{"compound": "BiCuO8W2", "space_group": "P-1, no. 2", "system": "O vacancy, on the 2i (0.5, 0.73, 0.92) site", "method": "DFT-HSE06", "(-/2-) double acceptor level above the valence band [eV]": 1.81, "(-/2-) double acceptor level below the conduction band [eV]": 0.54}
{"compound": "AgInS5Zn3", "space_group": "P1, no. 1", "system": "Ag vacancy, site at 0 0 0, multiplicity 1, Wyckoff letter a", "method": "r2SCAN with HSE06 band edges", "remark": "further charges may be stable", "(0/-) acceptor level above the valence band [eV]": 0.27, "(0/-) acceptor level below the conduction band [eV]": 2.13}
{"compound": "ordered Mg0.75Zn0.25Te", "space_group": "P-43m, no. 215", "system": "Zn on the Te site", "method": "DD-RSH-CAM", "remark": "further charges may be stable", "(2+/+) double donor level above the valence band [eV]": 1.79, "(2+/+) double donor level below the conduction band [eV]": 1.68, "(+/0) donor level above the valence band [eV]": 1.91, "(+/0) donor level below the conduction band [eV]": 1.56, "(0/-) acceptor level above the valence band [eV]": 2.72, "(0/-) acceptor level below the conduction band [eV]": 0.75}
{"compound": "AgO3Ta", "space_group": "R-3c, no. 167", "system": "Ta interstitial", "method": "r2SCAN with HSE06 band edges", "(5+/4+) transition level above the valence band [eV]": 2.87, "(5+/4+) transition level below the conduction band [eV]": 0.50, "(4+/+) transition level above the valence band [eV]": 3.19, "(4+/+) transition level below the conduction band [eV]": 0.18}
{"compound": "zincblende SZn", "space_group": "F-43m, no. 216", "system": "complex formed by Cl replacing S and the S vacancy", "method": "DFT-r2SCAN", "remark": "the host may rearrange around Cl_S–v_S(0)", "(+/0) donor level above the valence band [eV]": 1.99}
{"compound": "alarsite (AlAsO4)", "system": "As on the Al site", "method": "r2SCAN with HSE06 band edges", "remark": "further charges may be stable", "(2+/0) transition level above the valence band [eV]": 2.53, "(2+/0) transition level below the conduction band [eV]": 3.75}
{"compound": "ferroelectric orthorhombic HfO2", "system": "Mg replacing Hf", "method": "DFT-HSE06", "remark": "the host may rearrange around Mg_Hf(0)", "(0/2-) transition level above the valence band [eV]": 1.14, "(0/2-) transition level below the conduction band [eV]": 4.95}
{"compound": "Ba3O9W2", "space_group": "R-3c, no. 167", "system": "K replacing Ba", "method": "DFT-HSE06", "(+/0) donor level above the valence band [eV]": 0.87, "(+/0) donor level below the conduction band [eV]": 4.14, "(0/-) acceptor level above the valence band [eV]": 0.88, "(0/-) acceptor level below the conduction band [eV]": 4.13}
{"compound": "ZnBeTe2", "space_group": "Pmn21", "system": "Li on Zn's site", "method": "DD-RSH-CAM", "(0/-) acceptor level above the valence band [eV]": 0.06, "(0/-) acceptor level below the conduction band [eV]": 2.81}
{"compound": "AuBaLaS2Se", "space_group": "Cmcm, no. 63", "system": "F replacing Se", "method": "DFT-HSE06", "(+/-) transition level above the valence band [eV]": 1.50, "(+/-) transition level below the conduction band [eV]": 0.93}
{"compound": "cubic perovskite O3SiSr", "system": "Li replacing Sr", "method": "r2SCAN with HSE06 band edges", "remark": "further charges may be stable", "(0/-) acceptor level above the valence band [eV]": 0.63, "(0/-) acceptor level below the conduction band [eV]": 4.09}
{"compound": "ordered AgInSe1.5S0.5", "space_group": "C2, no. 5", "system": "N replacing S", "method": "DFT-HSE06", "(0/-) acceptor level above the valence band [eV]": 0.52, "(0/-) acceptor level below the conduction band [eV]": 0.65}